Computed values

Task: estimate the HSE06 on r2SCAN geometries result for scandium on the silicon sublattice at a threading edge dislocation with b = 1/3⟨11-20⟩ in SiC in P6₃mc (4H polytype, Burgers vector 1/3⟨11-20⟩, line along [0001], glide plane (1-100), lowest core structure found, one defect per 10.1 Å of line) (remark: the same calculation in r2SCAN missed its lab check in Si; may not be converged with the cell's size; a better reconstructed core would probably bind less).
Answer: defect–dislocation binding energy for q = -1, positive for attraction 4.11 eV and defect–dislocation binding energy for q = 0, positive for attraction 4.68 eV

Q: What does HSE06 on r2SCAN geometries give for hafnium interstitial at the 90° Shockley partial in Si in Fd3̄m (Burgers vector 1/6⟨112⟩, line along ⟨110⟩, glide plane (111), core structure: glide set, with the single-period reconstruction, one defect per 15.4 Å of line) (remark: the same calculation in r2SCAN missed its lab check; the clean core has a lower form, which was corrected for)?
A: The defect–dislocation binding energy for q = +1, positive for attraction is 1.29 eV, the defect–dislocation binding energy for q = +2, positive for attraction is 1.41 eV and the defect–dislocation binding energy for q = 0, positive for attraction is 1.65 eV.